First-principles data

[DFT (r2SCAN)] half-Heusler MgCuSb: median phonon energy weighted by contribution to the resistivity at 77 K = 12 meV
[DFT-PBEsol] tetragonal Sc₅Rh₄Si₁₀ (P4/mbm, #127): median phonon energy weighted by contribution to the resistivity at 77 K = 13 meV